DFT results

DFT-r2SCAN run on ZnCu₄Sr₂Si₃ [C222], substitutional Ge on the Si site (4-fold site), 1 in 9 finished: ΔE_sub = -0.13 eV
DFT-HSE06 run on SrCO₃ [Imm2], substitutional Si on the C site, 1 in 8 (remark: doubtful) finished: ΔE_sub = -1.39 eV
DFT-HSE06 run on Zr₇C₃N₄ [Cm], substitutional Si on the C site (site 2 of 3), 1 in 9 finished: ΔE_sub = 3.61 eV
r2SCAN+rVV10 run on ilmenite-type SnCaO₃, substitutional Nb on the Sn site, 1 in 8 finished: ΔE_sub = -2.17 eV
DFT-r2SCAN run on CoAuSn2 [P-3m1], Ni substituting for Co, 1 in 9 finished: ΔE_sub = -0.67 eV
MACE-MPA-0 (machine-learned potential) run on AlCo₂FeC [P2/m], substitutional Ni on the Fe site, 1 in 6 finished: ΔE_sub = 0.09 eV
r2SCAN+rVV10 run on Hf3Sn2S5Se5 [P3m1], In substituting for Sn (site 2 of 2), 1 in 6 finished: ΔE_sub = 0.35 eV
PET-OMat-S (machine-learned potential) run on ZnMg₂O₃ [P-3m1], substitutional Ag on the Zn site, 1 in 4 finished: ΔE_sub = 3.49 eV
DFT-HSE06 run on ZnAu₇ [Fm-3m], substitutional Hg on the Zn site, 1 in 4 finished: ΔE_sub = 0.51 eV
DFT (LDA) run on WTaN [P4/nmm], substitutional Zr on the Ta site, 1 in 8 (remark: doubtful: it includes the strain energy of another functional's geometry) finished: ΔE_sub = -1.25 eV
BEEF-vdW run on Ba2CoAgN [P4/mmm], B substituting for N, 1 in 6 (remark: doubtful: it includes the strain energy of another functional's geometry) finished: ΔE_sub = 2.35 eV
GAM run on Bi3Te2S [P-3m1], Br substituting for Te (6-fold site), 1 in 12 (remark: doubtful: it includes the strain energy of another functional's geometry) finished: ΔE_sub = -0.83 eV